Rb2UO2Cl4·2H2O in P-1, (001) surface, ending in H (out of ClH) over OH, Cl (out of ClH) and Rb, from the bulk band edges by HSE → electron affinity χ 4.32 eV
KAlH<sub>4</sub>P<sub>4</sub>O<sub>14</sub>(010) surface in P-1, triclinic, top layer half a plane of KH<sub>2</sub>, then O, from the bulk band edges by HSE → electron affinity χ -0.38 eV
CaCu<sub>2</sub>F<sub>8</sub>(101) surface in I422, tetragonal, top layer F, then F, from the bulk band edges by HSE → electron affinity χ 7.74 eV
GdFeO3-type YVO<sub>3</sub>(100) surface, top layer 2 O, then Y, from the bulk band edges by HSE → electron affinity χ 2.58 eV
calcium metatantalate(201) surface in Pnma, orthorhombic, top layer 2 O, then 2 O and Ca, from the bulk band edges by r²SCAN → electron affinity χ 2.72 eV
LaAgTeS(10-17) surface in R-3m, rhombohedral, top layer Ag, then La, from the bulk band edges by r²SCAN+rVV10 → electron affinity χ 2.81 eV
YWN3 in P21/m, (100) surface, ending in N over Y, from the bulk band edges by HSE → electron affinity χ 3.11 eV
2H-VS2 in P63/mmc, (0001) surface, ending in S over V, from the bulk band edges by HSE → electron affinity χ 5.75 eV
SnN<sub>2</sub>Se<sub>2</sub>(001) surface in C2/m, monoclinic, top layer N, then N, from the bulk band edges by r²SCAN+rVV10 → electron affinity χ 5.25 eV
RbCuCl3 in C2/c, (100) surface, ending in RbCl over Cl, from the bulk band edges by r²SCAN → electron affinity χ 4.80 eV
Er2O2Se in P-3m1, (0001) surface, ending in O over Er, from the bulk band edges by HSE (remark: 4f levels left out) → electron affinity χ 1.88 eV
C<sub>5</sub>H<sub>6</sub>O<sub>6</sub>U(010) surface in P2<sub>1</sub>/c, monoclinic, top layer H, then H, H, HC (out of H<sub>3</sub>C), O, O (out of CO), half a plane of C, half a plane of C, half a plane of C, C (out of CO), 2 H (out of H<sub>3</sub>C), 2 O and O, from the bulk band edges by HSE → electron affinity χ 3.37 eV
Zn2Ti3O8 in P4332, (110) surface, ending in half a plane of Ti2O4 over 2 O, from the bulk band edges by r²SCAN → electron affinity χ 5.00 eV
Dy<sub>2</sub>ZrS<sub>5</sub>(110) surface in Pnma, orthorhombic, top layer S, then 2 S, from the bulk band edges by HSE (remark: 4f levels left out) → electron affinity χ 4.14 eV
CaNbF<sub>7</sub>(11-1) surface in P2<sub>1</sub>/m, monoclinic, top layer F, then 3 F, from the bulk band edges by HSE → electron affinity χ 4.35 eV
LaCrTeO<sub>6</sub>(10-12) surface in P-31c, trigonal, top layer 2 O, then 2 O and CrTe, from the bulk band edges by HSE → electron affinity χ 2.81 eV